DFT results

- CaAu2O4 (space group No. 141): HSE06 phonon thermal conductivity along a at room temperature from the BTE with HSE06 force constants 14.54 W/(m K), κ_ph,b (300 K, HSE06 BTE) 14.54 W/(m K), c-axis lattice thermal conductivity at room temperature from the Boltzmann transport equation with HSE06 1.11 W/(m K), phonon mean free path at 50% cumulative lattice thermal conductivity at room temperature (BTE, HSE06) 29.9 nm, isotropic average of κ_l at room temperature in the absence of isotopic disorder (HSE06 Boltzmann transport calculation) 10.08 W/(m K), HSE06-BTE ratio of four-phonon to total scattering for heat-conducting modes at room temperature 11.5 %
- CdP4 (space group No. 14): HSE06 phonon thermal conductivity along a at room temperature from the BTE with HSE06 force constants 0.62 W/(m K), κ_ph,b (300 K, HSE06 BTE) 1.44 W/(m K), c-axis lattice thermal conductivity at room temperature from the Boltzmann transport equation with HSE06 1.16 W/(m K), phonon mean free path at 50% cumulative lattice thermal conductivity at room temperature (BTE, HSE06) 2.6 nm, isotropic average of κ_l at room temperature in the absence of isotopic disorder (HSE06 Boltzmann transport calculation) 1.08 W/(m K), HSE06-BTE ratio of four-phonon to total scattering for heat-conducting modes at room temperature 24.5 %